## In2Au2PdMg5 (P4/mbm)
DFT (r2SCAN) results
Im ε_inter at ħω = 3 eV: 5.1
Im ε_inter at ħω = 5 eV: 2.4

## Pd2Mg3Sr (P6/mmm)
DFT (r2SCAN) results
Im ε_inter at ħω = 3 eV: 5.1
Im ε_inter at ħω = 5 eV: 3.1

## ZnZr2Si (P21/m)
DFT (r2SCAN) results
Im ε_inter at ħω = 0.5 eV: 37
Im ε_inter at ħω = 0.75 eV: 25
Im ε_inter at ħω = 1 eV: 23
Im ε_inter at ħω = 1.25 eV: 18
Im ε_inter at ħω = 1.5 eV: 14
Im ε_inter at ħω = 2 eV: 14

## AlCu2MgLa (I-4m2)
DFT (r2SCAN) results
Im ε_inter at ħω = 0.5 eV: 98
Im ε_inter at ħω = 0.75 eV: 63
Im ε_inter at ħω = 1 eV: 27
Im ε_inter at ħω = 1.25 eV: 20
Im ε_inter at ħω = 1.5 eV: 14
Im ε_inter at ħω = 2 eV: 16

## RhNiZrHf (F-43m)
DFT (r2SCAN) results
Im ε_inter at ħω = 0.5 eV: 91
Im ε_inter at ħω = 0.75 eV: 32
Im ε_inter at ħω = 1 eV: 20
Im ε_inter at ħω = 1.25 eV: 14
Im ε_inter at ħω = 1.5 eV: 14
Im ε_inter at ħω = 2 eV: 8.1

## SnGa3Rh4La2 (P-4m2)
DFT (r2SCAN) results
Im ε_inter at ħω = 3 eV: 13
Im ε_inter at ħω = 5 eV: 6.2

## In2NiDy (Cmcm)
DFT (r2SCAN) results
Im ε_inter at ħω = 0.5 eV: 44
Im ε_inter at ħω = 0.75 eV: 26
Im ε_inter at ħω = 1 eV: 31
Im ε_inter at ħω = 1.25 eV: 25
Im ε_inter at ħω = 1.5 eV: 30
Im ε_inter at ħω = 2 eV: 19

## β-divanadium nitride (P-31m)
DFT (r2SCAN) results
Im ε_inter at ħω = 3 eV: 21
Im ε_inter at ħω = 5 eV: 8.2

## CuRh5Sc4 (P4/mmm)
DFT (r2SCAN) results
Im ε_inter at ħω = 0.5 eV: 96
Im ε_inter at ħω = 0.75 eV: 48
Im ε_inter at ħω = 1 eV: 34
Im ε_inter at ħω = 1.25 eV: 27
Im ε_inter at ħω = 1.5 eV: 22
Im ε_inter at ħω = 2 eV: 13

## Sc6N5 (C2/m)
DFT (r2SCAN) results
Im ε_inter at ħω = 0.5 eV: 11
Im ε_inter at ħω = 0.75 eV: 9.3
Im ε_inter at ħω = 1 eV: 10
Im ε_inter at ħω = 1.25 eV: 7.7
Im ε_inter at ħω = 1.5 eV: 5.8
Im ε_inter at ħω = 2 eV: 4.4

## BaSrInGa (Amm2)
DFT (r2SCAN) results
Im ε_inter at ħω = 0.5 eV: 28
Im ε_inter at ħω = 0.75 eV: 25
Im ε_inter at ħω = 1 eV: 17
Im ε_inter at ħω = 1.25 eV: 17
Im ε_inter at ħω = 1.5 eV: 19
Im ε_inter at ħω = 2 eV: 15

## LaCaN (P3m1)
r2SCAN+rVV10 results
Im ε_inter at ħω = 3 eV: 1.4
Im ε_inter at ħω = 5 eV: 4.7

## RuYAsO (P4/nmm)
DFT (r2SCAN) results
Im ε_inter at ħω = 3 eV: 11
Im ε_inter at ħω = 5 eV: 5.7

## SrLaAu2 (Amm2)
DFT (r2SCAN) results
Im ε_inter at ħω = 0.5 eV: 75
Im ε_inter at ħω = 0.75 eV: 50
Im ε_inter at ħω = 1 eV: 31
Im ε_inter at ħω = 1.25 eV: 18
Im ε_inter at ħω = 1.5 eV: 14
Im ε_inter at ħω = 2 eV: 7.8

## Co3Mn5 (Cmmm)
DFT (r2SCAN) results
Im ε_inter at ħω = 0.5 eV: 49
Im ε_inter at ħω = 0.75 eV: 37
Im ε_inter at ħω = 1 eV: 37
Im ε_inter at ħω = 1.25 eV: 35
Im ε_inter at ħω = 1.5 eV: 37
Im ε_inter at ħω = 2 eV: 22

## Cu4Au3Zn4 (Immm)
DFT (r2SCAN) results
Im ε_inter at ħω = 0.5 eV: 52
Im ε_inter at ħω = 0.75 eV: 28
Im ε_inter at ħω = 1 eV: 20
Im ε_inter at ħω = 1.25 eV: 16
Im ε_inter at ħω = 1.5 eV: 9.6
Im ε_inter at ħω = 2 eV: 4.5

## Pd2Ni6LaCaB2 (P6/mmm)
DFT (r2SCAN) results
Im ε_inter at ħω = 0.5 eV: 95
Im ε_inter at ħω = 0.75 eV: 53
Im ε_inter at ħω = 1 eV: 36
Im ε_inter at ħω = 1.25 eV: 24
Im ε_inter at ħω = 1.5 eV: 18
Im ε_inter at ħω = 2 eV: 21

## SnY6Te2Se3 (C2/m)
r2SCAN+rVV10 results
Im ε_inter at ħω = 3 eV: 6.9
Im ε_inter at ħω = 5 eV: 7.6

## VTiS2 (Pmma)
DFT (r2SCAN) results
Im ε_inter at ħω = 0.5 eV: 23
Im ε_inter at ħω = 0.75 eV: 17
Im ε_inter at ħω = 1 eV: 21
Im ε_inter at ħω = 1.25 eV: 15
Im ε_inter at ħω = 1.5 eV: 12
Im ε_inter at ħω = 2 eV: 13

## Sc4NCl5 (C2/m)
DFT (r2SCAN) results
Im ε_inter at ħω = 3 eV: 3.3
Im ε_inter at ħω = 5 eV: 0.93

## CuY4Se3 (I4/mmm)
DFT (r2SCAN) results
Im ε_inter at ħω = 0.5 eV: 38
Im ε_inter at ħω = 0.75 eV: 29
Im ε_inter at ħω = 1 eV: 14
Im ε_inter at ħω = 1.25 eV: 11
Im ε_inter at ħω = 1.5 eV: 9.8
Im ε_inter at ħω = 2 eV: 8.4

## Zr6CO2N3 (C2/m)
DFT (r2SCAN) results
Im ε_inter at ħω = 0.5 eV: 98
Im ε_inter at ħω = 0.75 eV: 65
Im ε_inter at ħω = 1 eV: 50
Im ε_inter at ħω = 1.25 eV: 37
Im ε_inter at ħω = 1.5 eV: 22
Im ε_inter at ħω = 2 eV: 8.8

## Y6Ge3AsS2 (C2/m)
DFT (r2SCAN) results
Im ε_inter at ħω = 0.5 eV: 26
Im ε_inter at ħω = 0.75 eV: 19
Im ε_inter at ħω = 1 eV: 15
Im ε_inter at ħω = 1.25 eV: 13
Im ε_inter at ħω = 1.5 eV: 11
Im ε_inter at ħω = 2 eV: 8.5

## HfTi3Cu2 (P4mm)
DFT (r2SCAN) results
Im ε_inter at ħω = 3 eV: 12
Im ε_inter at ħω = 5 eV: 8.6

## Ga2ZnCuY (I-4m2)
DFT (r2SCAN) results
Im ε_inter at ħω = 0.5 eV: 28
Im ε_inter at ħω = 0.75 eV: 22
Im ε_inter at ħω = 1 eV: 23
Im ε_inter at ħω = 1.25 eV: 19
Im ε_inter at ħω = 1.5 eV: 14
Im ε_inter at ħω = 2 eV: 13

## PtV3Nb2 (P63/mmc)
DFT (r2SCAN) results
Im ε_inter at ħω = 3 eV: 18
Im ε_inter at ħω = 5 eV: 12

## VSc2C3 (Pbam)
DFT (r2SCAN) results
Im ε_inter at ħω = 3 eV: 9.9
Im ε_inter at ħω = 5 eV: 9.1

## Hf2InAl (P4/mmm)
DFT (r2SCAN) results
Im ε_inter at ħω = 0.5 eV: 35
Im ε_inter at ħω = 0.75 eV: 33
Im ε_inter at ħω = 1 eV: 28
Im ε_inter at ħω = 1.25 eV: 26
Im ε_inter at ħω = 1.5 eV: 22
Im ε_inter at ħω = 2 eV: 16

## Ga5ZnIr6 (Immm)
DFT (r2SCAN) results
Im ε_inter at ħω = 3 eV: 13
Im ε_inter at ħω = 5 eV: 6.8

## Cu2RuLa8 (C2/m)
DFT (r2SCAN) results
Im ε_inter at ħω = 0.5 eV: 96
Im ε_inter at ħω = 0.75 eV: 65
Im ε_inter at ħω = 1 eV: 52
Im ε_inter at ħω = 1.25 eV: 42
Im ε_inter at ħω = 1.5 eV: 32
Im ε_inter at ħω = 2 eV: 22

## Sn4Au3PtCa2 (P-4m2)
DFT (r2SCAN) results
Im ε_inter at ħω = 0.5 eV: 63
Im ε_inter at ħω = 0.75 eV: 35
Im ε_inter at ħω = 1 eV: 25
Im ε_inter at ħω = 1.25 eV: 22
Im ε_inter at ħω = 1.5 eV: 12
Im ε_inter at ħω = 2 eV: 12

## Sr3CaZn4 (P4/mmm)
DFT (r2SCAN) results
Im ε_inter at ħω = 0.5 eV: 69
Im ε_inter at ħω = 0.75 eV: 39
Im ε_inter at ħω = 1 eV: 15
Im ε_inter at ħω = 1.25 eV: 8.8
Im ε_inter at ħω = 1.5 eV: 7.4
Im ε_inter at ħω = 2 eV: 11